Calculations on Hf$_5$ZnIn$_3$ in P6$_3$/mcm with DFT-r2SCAN yield a states at the Fermi level per eV per atom of its element (Hf 5d) of 0.89, a states at the Fermi level per eV per atom of its element (Zn 3d) of 0.013, a states at the Fermi level per eV per atom of its element (In 5s) of 0.013 and a states at the Fermi level per eV per atom of its element (In 5p) of 0.18. Calculations on Mo$_2$GaC MAX phase with DFT-r2SCAN yield a states at the Fermi level per eV per atom of its element (Mo 4d) of 0.86, a states at the Fermi level per eV per atom of its element (Ga 4s) of 0.086, a states at the Fermi level per eV per atom of its element (Ga 4p) of 0.18 and a states at the Fermi level per eV per atom of its element (C 2p) of 0.12. With DFT-r2SCAN, we obtain for SrPdCuZn2 in Imm2 a states at the Fermi level per eV per atom of its element (Sr 4d) of 0.57, a states at the Fermi level per eV per atom of its element (Pd 4d) of 0.16, a states at the Fermi level per eV per atom of its element (Cu 3d) of 0.093 and a states at the Fermi level per eV per atom of its element (Zn 3d) of 0.008. Calculations on Mg$_3$Zn$_3$In$_8$ in Immm with DFT-r2SCAN yield a states at the Fermi level per eV per atom of its element (Zn 3d) of 0.009, a states at the Fermi level per eV per atom of its element (In 5s) of 0.10 and a states at the Fermi level per eV per atom of its element (In 5p) of 0.38. Calculations on V$_8$W$_3$Al in R3m with DFT-r2SCAN yield a states at the Fermi level per eV per atom of its element (V 3d) of 0.97, a states at the Fermi level per eV per atom of its element (W 5d) of 0.62 and a states at the Fermi level per eV per atom of its element (Al 3p) of 0.099. Calculations on Zr$_4$Co$_2$Ga$_5$ in P2/m with DFT-r2SCAN yield a states at the Fermi level per eV per atom of its element (Zr 4d) of 0.60, a states at the Fermi level per eV per atom of its element (Co 3d) of 0.41, a states at the Fermi level per eV per atom of its element (Ga 4s) of 0.027 and a states at the Fermi level per eV per atom of its element (Ga 4p) of 0.25. Calculations on YHf$_2$N$_3$ in P-3m1 with DFT-r2SCAN yield a states at the Fermi level per eV per atom of its element (Y 4d) of 0.36, a states at the Fermi level per eV per atom of its element (Hf 5d) of 0.41 and a states at the Fermi level per eV per atom of its element (N 2p) of 0.083. Calculations on Ac$_2$Fe$_2$Si$_2$C in C2/m with DFT-r2SCAN yield a states at the Fermi level per eV per atom of its element (Ac 6d) of 0.16, a states at the Fermi level per eV per atom of its element (Ac 5f) of 0.038, a states at the Fermi level per eV per atom of its element (Fe 3d) of 0.26, a states at the Fermi level per eV per atom of its element (Si 3p) of 0.094 and a states at the Fermi level per eV per atom of its element (C 2p) of 0.045. With DFT-r2SCAN, we obtain for Y$_2$Mn$_3$Ge$_4$ in Cmce a states at the Fermi level per eV per atom of its element (Y 4d) of 0.47, a states at the Fermi level per eV per atom of its element (Mn 3d) of 0.44, a states at the Fermi level per eV per atom of its element (Ge 4s) of 0.021 and a states at the Fermi level per eV per atom of its element (Ge 4p) of 0.20. Calculations on MgRhPdSb in F-43m with DFT-r2SCAN yield a states at the Fermi level per eV per atom of its element (Rh 4d) of 0.95, a states at the Fermi level per eV per atom of its element (Pd 4d) of 0.31, a states at the Fermi level per eV per atom of its element (Sb 5s) of 0.22 and a states at the Fermi level per eV per atom of its element (Sb 5p) of 0.54. Calculations on Mg3Au2Zn3 in Cmcm with DFT-r2SCAN yield a states at the Fermi level per eV per atom of its element (Au 5d) of 0.047 and a states at the Fermi level per eV per atom of its element (Zn 3d) of 0.005. Calculations on B33 ZrNi in Cmcm with DFT-r2SCAN yield a states at the Fermi level per eV per atom of its element (Zr 4d) of 0.56 and a states at the Fermi level per eV per atom of its element (Ni 3d) of 0.20.